Simulation summary

When GaHg2AgS4 (I-42m, #121) is calculated with r2SCAN (remark: signs depend on the cell's orientation), the piezoelectric strain coefficient d14 is -31.9 pC/N and the piezoelectric strain coefficient d36 is -12.2 pC/N.